First-principles data

A Si_V center in zircon-type BiVO4 was studied in r²SCAN, against HSE06's band edges, where its dopant acceptor level above the VBM equals 0.48 eV and its deepest defect level measured from the nearest band edge equals 0.48 eV.

Within r²SCAN, Ti6N7 (space group R-3) is found to have a net spin moment of 0.0 Bohr magnetons per atom.

Within r²SCAN, the (110) surface of Hf2TaNbC4 (space group Imma) is found to have a work function of 3.5 eV.

A neutral O vacancy in LiCoV4O8 (space group F-43m) (O-rich) was studied in r²SCAN, where its defect formation energy equals 5.4 eV.

The (001) face of Ca4Cu3Ga (space group Amm2, no. 38) was studied in GGA-PBEsol, where its surface formation energy equals 0.5 J m-2.

MgZn5Ga3Sb3N12 (space group Pc, no. 7) was studied in r²SCAN+rVV10, where its mass per unit volume equals 6.09 g/cm3, its ΔE vs. competing phases equals 0 meV atom⁻¹ and its energy of cohesion equals 3.84 eV per atom.

A neutral Fe vacancy in FePt2 (space group I4/mmm) (Fe-rich) was studied in r²SCAN, where its defect formation energy equals 1.7 eV.

Within r²SCAN, the (102) face of La3CAs (space group Pnma, no. 62) is found to have a work function of 2.8 eV.